First-principles data

crystal, space group, case, functional, remark, result, experimental value
O9Pa2Th2, "P-3m1, trigonal", temperature: 300, r2SCAN, -, "highest principal lattice thermal conductivity (LTC) at 300 K from an r2SCAN phonon BTE calculation 6.71 W/mK; Tr(κL)/3 of the isotopically pure material at 300 K (BTE, r2SCAN functional) 5.88 W/mK; τ_4ph⁻¹/τ_tot⁻¹ for heat-carrying modes (r2SCAN-BTE, T = 300 K) 5.1 %; phonon mean free path at 50% cumulative lattice thermal conductivity at 300 K (BTE, r2SCAN) 20.8 nm; lattice thermal conductivity along the a axis at 300 K from the Boltzmann transport equation with r2SCAN 6.71 W/mK; κ_lat,b (300 K, BTE, r2SCAN) 6.71 W/mK", -
changchengite (BiIrS), -, temperature: 300, r2SCAN+rVV10, -, "highest principal lattice thermal conductivity (LTC) at 300 K from an r2SCAN phonon BTE calculation 18.53 W/mK; Tr(κL)/3 of the isotopically pure material at 300 K (BTE, r2SCAN functional) 18.65 W/mK; τ_4ph⁻¹/τ_tot⁻¹ for heat-carrying modes (r2SCAN-BTE, T = 300 K) 5.0 %; phonon mean free path at 50% cumulative lattice thermal conductivity at 300 K (BTE, r2SCAN) 172.8 nm; lattice thermal conductivity along the a axis at 300 K from the Boltzmann transport equation with r2SCAN 18.53 W/mK; κ_lat,b (300 K, BTE, r2SCAN) 18.53 W/mK", -
sodium metaaluminate (NaAlO2), "P6_3/mmc, hexagonal", "temperature: 300, grain: 2", r2SCAN, -, "highest principal lattice thermal conductivity (LTC) at 300 K from an r2SCAN phonon BTE calculation 26.14 W/mK; Tr(κL)/3 of the isotopically pure material at 300 K (BTE, r2SCAN functional) 21.85 W/mK; τ_4ph⁻¹/τ_tot⁻¹ for heat-carrying modes (r2SCAN-BTE, T = 300 K) 6.1 %; phonon mean free path at 50% cumulative lattice thermal conductivity at 300 K (BTE, r2SCAN) 12.7 nm; lattice thermal conductivity along the a axis at 300 K from the Boltzmann transport equation with r2SCAN 26.14 W/mK; κ_lat,b (300 K, BTE, r2SCAN) 26.14 W/mK", -
Cu2HgSiTe4, Pmn21, -, r2SCAN, -, highest principal lattice thermal conductivity (LTC) at 300 K from an r2SCAN phonon BTE calculation 2.46 W/mK, -
bismuth tetroxide (BiO2), "C2/c, monoclinic", -, r2SCAN, -, highest principal lattice thermal conductivity (LTC) at 300 K from an r2SCAN phonon BTE calculation 6.29 W/mK, -
AlO4W, "C2/m, monoclinic", temperature: 300, r2SCAN, -, "highest principal lattice thermal conductivity (LTC) at 300 K from an r2SCAN phonon BTE calculation 45.01 W/mK; Tr(κL)/3 of the isotopically pure material at 300 K (BTE, r2SCAN functional) 33.09 W/mK; τ_4ph⁻¹/τ_tot⁻¹ for heat-carrying modes (r2SCAN-BTE, T = 300 K) 2.5 %; phonon mean free path at 50% cumulative lattice thermal conductivity at 300 K (BTE, r2SCAN) 72.5 nm; lattice thermal conductivity along the a axis at 300 K from the Boltzmann transport equation with r2SCAN 25.46 W/mK; κ_lat,b (300 K, BTE, r2SCAN) 45.01 W/mK", -
As2Cd2Mg, "P4_2/nmc, tetragonal", temperature: 300, r2SCAN+rVV10, -, "highest principal lattice thermal conductivity (LTC) at 300 K from an r2SCAN phonon BTE calculation 1.13 W/mK; Tr(κL)/3 of the isotopically pure material at 300 K (BTE, r2SCAN functional) 1.13 W/mK; τ_4ph⁻¹/τ_tot⁻¹ for heat-carrying modes (r2SCAN-BTE, T = 300 K) 15.5 %; phonon mean free path at 50% cumulative lattice thermal conductivity at 300 K (BTE, r2SCAN) 40.9 nm; lattice thermal conductivity along the a axis at 300 K from the Boltzmann transport equation with r2SCAN 1.12 W/mK; κ_lat,b (300 K, BTE, r2SCAN) 1.12 W/mK", -
stannite Cu2HgGeS4, I-42m, -, r2SCAN, -, highest principal lattice thermal conductivity (LTC) at 300 K from an r2SCAN phonon BTE calculation 2.12 W/mK, -
ScTe2Tl, "R-3m, rhombohedral", temperature: 300, r2SCAN, -, "highest principal lattice thermal conductivity (LTC) at 300 K from an r2SCAN phonon BTE calculation 1.19 W/mK; Tr(κL)/3 of the isotopically pure material at 300 K (BTE, r2SCAN functional) 1.09 W/mK; τ_4ph⁻¹/τ_tot⁻¹ for heat-carrying modes (r2SCAN-BTE, T = 300 K) 19.5 %; phonon mean free path at 50% cumulative lattice thermal conductivity at 300 K (BTE, r2SCAN) 7.8 nm; lattice thermal conductivity along the a axis at 300 K from the Boltzmann transport equation with r2SCAN 1.19 W/mK; κ_lat,b (300 K, BTE, r2SCAN) 1.19 W/mK", -
BeSe2Zn, "P-4m2, tetragonal", "temperature: 300, grain: 20", r2SCAN, -, "highest principal lattice thermal conductivity (LTC) at 300 K from an r2SCAN phonon BTE calculation 24.48 W/mK; Tr(κL)/3 of the isotopically pure material at 300 K (BTE, r2SCAN functional) 24.75 W/mK; τ_4ph⁻¹/τ_tot⁻¹ for heat-carrying modes (r2SCAN-BTE, T = 300 K) 8.5 %; phonon mean free path at 50% cumulative lattice thermal conductivity at 300 K (BTE, r2SCAN) 111.9 nm; lattice thermal conductivity along the a axis at 300 K from the Boltzmann transport equation with r2SCAN 24.48 W/mK; κ_lat,b (300 K, BTE, r2SCAN) 24.48 W/mK", -
PbThMo10Re2Se6S10, P-1, -, r2SCAN, -, highest principal lattice thermal conductivity (LTC) at 300 K from an r2SCAN phonon BTE calculation 1.24 W/mK, -
calcite-type aluminum orthoborate, -, temperature: 300, r2SCAN, -, "highest principal lattice thermal conductivity (LTC) at 300 K from an r2SCAN phonon BTE calculation 45.21 W/mK; Tr(κL)/3 of the isotopically pure material at 300 K (BTE, r2SCAN functional) 44.95 W/mK; τ_4ph⁻¹/τ_tot⁻¹ for heat-carrying modes (r2SCAN-BTE, T = 300 K) 3.3 %; phonon mean free path at 50% cumulative lattice thermal conductivity at 300 K (BTE, r2SCAN) 36.5 nm; lattice thermal conductivity along the a axis at 300 K from the Boltzmann transport equation with r2SCAN 45.21 W/mK; κ_lat,b (300 K, BTE, r2SCAN) 45.21 W/mK", -
Be2SiTe4, "I-42m, tetragonal", temperature: 300, r2SCAN+rVV10, -, "highest principal lattice thermal conductivity (LTC) at 300 K from an r2SCAN phonon BTE calculation 4.20 W/mK; Tr(κL)/3 of the isotopically pure material at 300 K (BTE, r2SCAN functional) 3.22 W/mK; τ_4ph⁻¹/τ_tot⁻¹ for heat-carrying modes (r2SCAN-BTE, T = 300 K) 7.4 %; phonon mean free path at 50% cumulative lattice thermal conductivity at 300 K (BTE, r2SCAN) 20.8 nm; lattice thermal conductivity along the a axis at 300 K from the Boltzmann transport equation with r2SCAN 4.20 W/mK; κ_lat,b (300 K, BTE, r2SCAN) 4.20 W/mK", -
Ga2O7Si2, "P2_1/c, monoclinic", -, r2SCAN, -, highest principal lattice thermal conductivity (LTC) at 300 K from an r2SCAN phonon BTE calculation 11.45 W/mK, -
Zn2MnS3, Imm2, temperature: 300, r2SCAN, without scattering by spins, "highest principal lattice thermal conductivity (LTC) at 300 K from an r2SCAN phonon BTE calculation 25.12 W/mK; Tr(κL)/3 of the isotopically pure material at 300 K (BTE, r2SCAN functional) 25.90 W/mK; lattice thermal conductivity along the a axis at 300 K from the Boltzmann transport equation with r2SCAN 25.05 W/mK; κ_lat,b (300 K, BTE, r2SCAN) 23.09 W/mK; lattice thermal conductivity κL in the c direction at 300 K from the phonon BTE with the r2SCAN functional 25.12 W/mK", -
CuGaTeSe, Cc, temperature: 300, r2SCAN+rVV10, -, "highest principal lattice thermal conductivity (LTC) at 300 K from an r2SCAN phonon BTE calculation 9.51 W/mK; Tr(κL)/3 of the isotopically pure material at 300 K (BTE, r2SCAN functional) 9.12 W/mK; τ_4ph⁻¹/τ_tot⁻¹ for heat-carrying modes (r2SCAN-BTE, T = 300 K) 12.9 %; phonon mean free path at 50% cumulative lattice thermal conductivity at 300 K (BTE, r2SCAN) 142.7 nm; lattice thermal conductivity along the a axis at 300 K from the Boltzmann transport equation with r2SCAN 9.09 W/mK; κ_lat,b (300 K, BTE, r2SCAN) 8.39 W/mK", -
CaZrO3, R-3, temperature: 300, r2SCAN, -, "highest principal lattice thermal conductivity (LTC) at 300 K from an r2SCAN phonon BTE calculation 10.80 W/mK; Tr(κL)/3 of the isotopically pure material at 300 K (BTE, r2SCAN functional) 10.14 W/mK; τ_4ph⁻¹/τ_tot⁻¹ for heat-carrying modes (r2SCAN-BTE, T = 300 K) 3.9 %; phonon mean free path at 50% cumulative lattice thermal conductivity at 300 K (BTE, r2SCAN) 65.3 nm; lattice thermal conductivity along the a axis at 300 K from the Boltzmann transport equation with r2SCAN 10.80 W/mK; κ_lat,b (300 K, BTE, r2SCAN) 10.80 W/mK", CaZrO3 (Pnma): thermal conductivity = 4.6 W/(m K) (commercial dielectric ceramic grade)
Ge3MgTe4, "R3m, rhombohedral", temperature: 300, r2SCAN+rVV10, -, "highest principal lattice thermal conductivity (LTC) at 300 K from an r2SCAN phonon BTE calculation 2.75 W/mK; Tr(κL)/3 of the isotopically pure material at 300 K (BTE, r2SCAN functional) 2.64 W/mK; τ_4ph⁻¹/τ_tot⁻¹ for heat-carrying modes (r2SCAN-BTE, T = 300 K) 14.8 %; phonon mean free path at 50% cumulative lattice thermal conductivity at 300 K (BTE, r2SCAN) 9.1 nm; lattice thermal conductivity along the a axis at 300 K from the Boltzmann transport equation with r2SCAN 2.75 W/mK; κ_lat,b (300 K, BTE, r2SCAN) 2.75 W/mK", -
Be2SeTe, "I-42d, tetragonal", temperature: 300, r2SCAN, -, "highest principal lattice thermal conductivity (LTC) at 300 K from an r2SCAN phonon BTE calculation 43.59 W/mK; Tr(κL)/3 of the isotopically pure material at 300 K (BTE, r2SCAN functional) 65.67 W/mK; τ_4ph⁻¹/τ_tot⁻¹ for heat-carrying modes (r2SCAN-BTE, T = 300 K) 6.0 %; phonon mean free path at 50% cumulative lattice thermal conductivity at 300 K (BTE, r2SCAN) 170.0 nm; lattice thermal conductivity along the a axis at 300 K from the Boltzmann transport equation with r2SCAN 41.80 W/mK; κ_lat,b (300 K, BTE, r2SCAN) 41.80 W/mK", -
Be2MgSe3, "Cc, monoclinic", -, r2SCAN, -, highest principal lattice thermal conductivity (LTC) at 300 K from an r2SCAN phonon BTE calculation 20.03 W/mK, -
HfO8Sn3, "Pmmm, orthorhombic", temperature: 300, r2SCAN, -, "highest principal lattice thermal conductivity (LTC) at 300 K from an r2SCAN phonon BTE calculation 44.30 W/mK; Tr(κL)/3 of the isotopically pure material at 300 K (BTE, r2SCAN functional) 32.73 W/mK; τ_4ph⁻¹/τ_tot⁻¹ for heat-carrying modes (r2SCAN-BTE, T = 300 K) 4.0 %; phonon mean free path at 50% cumulative lattice thermal conductivity at 300 K (BTE, r2SCAN) 65.3 nm; lattice thermal conductivity along the a axis at 300 K from the Boltzmann transport equation with r2SCAN 24.80 W/mK; κ_lat,b (300 K, BTE, r2SCAN) 26.05 W/mK", -
CdZnO2, Pmc21, temperature: 300, r2SCAN, -, "highest principal lattice thermal conductivity (LTC) at 300 K from an r2SCAN phonon BTE calculation 13.28 W/mK; Tr(κL)/3 of the isotopically pure material at 300 K (BTE, r2SCAN functional) 11.66 W/mK; τ_4ph⁻¹/τ_tot⁻¹ for heat-carrying modes (r2SCAN-BTE, T = 300 K) 13.9 %; phonon mean free path at 50% cumulative lattice thermal conductivity at 300 K (BTE, r2SCAN) 27.9 nm; lattice thermal conductivity along the a axis at 300 K from the Boltzmann transport equation with r2SCAN 13.28 W/mK; κ_lat,b (300 K, BTE, r2SCAN) 8.50 W/mK", -
NaNbO2, "P6_3/mmc, hexagonal", temperature: 300, r2SCAN, -, "highest principal lattice thermal conductivity (LTC) at 300 K from an r2SCAN phonon BTE calculation 41.87 W/mK; Tr(κL)/3 of the isotopically pure material at 300 K (BTE, r2SCAN functional) 30.86 W/mK; τ_4ph⁻¹/τ_tot⁻¹ for heat-carrying modes (r2SCAN-BTE, T = 300 K) 6.5 %; phonon mean free path at 50% cumulative lattice thermal conductivity at 300 K (BTE, r2SCAN) 41.6 nm; lattice thermal conductivity along the a axis at 300 K from the Boltzmann transport equation with r2SCAN 41.87 W/mK; κ_lat,b (300 K, BTE, r2SCAN) 41.87 W/mK", -
BiPbTe4, "R-3m, rhombohedral", temperature: 300, r2SCAN+rVV10, -, "highest principal lattice thermal conductivity (LTC) at 300 K from an r2SCAN phonon BTE calculation 1.38 W/mK; Tr(κL)/3 of the isotopically pure material at 300 K (BTE, r2SCAN functional) 1.06 W/mK; τ_4ph⁻¹/τ_tot⁻¹ for heat-carrying modes (r2SCAN-BTE, T = 300 K) 10.5 %; phonon mean free path at 50% cumulative lattice thermal conductivity at 300 K (BTE, r2SCAN) 13.2 nm", -
CdMgSb4, "F222, orthorhombic", temperature: 300, r2SCAN+rVV10, -, "highest principal lattice thermal conductivity (LTC) at 300 K from an r2SCAN phonon BTE calculation 2.21 W/mK; Tr(κL)/3 of the isotopically pure material at 300 K (BTE, r2SCAN functional) 1.79 W/mK; τ_4ph⁻¹/τ_tot⁻¹ for heat-carrying modes (r2SCAN-BTE, T = 300 K) 15.6 %; phonon mean free path at 50% cumulative lattice thermal conductivity at 300 K (BTE, r2SCAN) 75.6 nm; lattice thermal conductivity along the a axis at 300 K from the Boltzmann transport equation with r2SCAN 1.52 W/mK; κ_lat,b (300 K, BTE, r2SCAN) 1.60 W/mK", -
GeSbScTe4, "P2_1/m, monoclinic", -, r2SCAN+rVV10, -, highest principal lattice thermal conductivity (LTC) at 300 K from an r2SCAN phonon BTE calculation 3.41 W/mK, -
CsRb2Te4V, "Cmc2_1, orthorhombic", -, r2SCAN+rVV10, -, highest principal lattice thermal conductivity (LTC) at 300 K from an r2SCAN phonon BTE calculation 0.39 W/mK, -
AgMgTe3Y, "R3m, rhombohedral", temperature: 300, r2SCAN, -, "highest principal lattice thermal conductivity (LTC) at 300 K from an r2SCAN phonon BTE calculation 1.51 W/mK; Tr(κL)/3 of the isotopically pure material at 300 K (BTE, r2SCAN functional) 1.34 W/mK; τ_4ph⁻¹/τ_tot⁻¹ for heat-carrying modes (r2SCAN-BTE, T = 300 K) 28.6 %; phonon mean free path at 50% cumulative lattice thermal conductivity at 300 K (BTE, r2SCAN) 47.1 nm; lattice thermal conductivity along the a axis at 300 K from the Boltzmann transport equation with r2SCAN 1.51 W/mK; κ_lat,b (300 K, BTE, r2SCAN) 1.51 W/mK", -
AlHg2RbTe4, "P3_121, trigonal", temperature: 300, r2SCAN, -, "highest principal lattice thermal conductivity (LTC) at 300 K from an r2SCAN phonon BTE calculation 0.39 W/mK; Tr(κL)/3 of the isotopically pure material at 300 K (BTE, r2SCAN functional) 0.32 W/mK; τ_4ph⁻¹/τ_tot⁻¹ for heat-carrying modes (r2SCAN-BTE, T = 300 K) 16.0 %; phonon mean free path at 50% cumulative lattice thermal conductivity at 300 K (BTE, r2SCAN) 14.3 nm; lattice thermal conductivity along the a axis at 300 K from the Boltzmann transport equation with r2SCAN 0.39 W/mK; κ_lat,b (300 K, BTE, r2SCAN) 0.39 W/mK", -
AuBa2P, "Fm-3m, cubic", temperature: 300, r2SCAN+rVV10, -, "highest principal lattice thermal conductivity (LTC) at 300 K from an r2SCAN phonon BTE calculation 1.27 W/mK; Tr(κL)/3 of the isotopically pure material at 300 K (BTE, r2SCAN functional) 1.28 W/mK; τ_4ph⁻¹/τ_tot⁻¹ for heat-carrying modes (r2SCAN-BTE, T = 300 K) 14.7 %; phonon mean free path at 50% cumulative lattice thermal conductivity at 300 K (BTE, r2SCAN) 5.3 nm; lattice thermal conductivity along the a axis at 300 K from the Boltzmann transport equation with r2SCAN 1.27 W/mK; κ_lat,b (300 K, BTE, r2SCAN) 1.27 W/mK", -
Mg2GeO4, Fd-3m, temperature: 300, r2SCAN, -, "highest principal lattice thermal conductivity (LTC) at 300 K from an r2SCAN phonon BTE calculation 34.17 W/mK; Tr(κL)/3 of the isotopically pure material at 300 K (BTE, r2SCAN functional) 35.75 W/mK; τ_4ph⁻¹/τ_tot⁻¹ for heat-carrying modes (r2SCAN-BTE, T = 300 K) 2.0 %; phonon mean free path at 50% cumulative lattice thermal conductivity at 300 K (BTE, r2SCAN) 116.3 nm; lattice thermal conductivity along the a axis at 300 K from the Boltzmann transport equation with r2SCAN 34.17 W/mK; κ_lat,b (300 K, BTE, r2SCAN) 34.17 W/mK", -
CuGaHg2Te4, "I-42m, tetragonal", temperature: 300, r2SCAN, without scattering by electrons, "highest principal lattice thermal conductivity (LTC) at 300 K from an r2SCAN phonon BTE calculation 1.75 W/mK; Tr(κL)/3 of the isotopically pure material at 300 K (BTE, r2SCAN functional) 1.55 W/mK; lattice thermal conductivity along the a axis at 300 K from the Boltzmann transport equation with r2SCAN 1.75 W/mK; κ_lat,b (300 K, BTE, r2SCAN) 1.75 W/mK; lattice thermal conductivity κL in the c direction at 300 K from the phonon BTE with the r2SCAN functional 1.12 W/mK", -